HfTa3C4 [Pm-3m, no. 221], B on the C site (B_{C}) (next to 6 Ta), sublattice concentration 1/16 by r2SCAN meta-GGA -> lattice constant a 4.510 Å, mean distance from the doped site to its 6 nearest neighbours 2.251 Å, change in volume per atom 0.468 %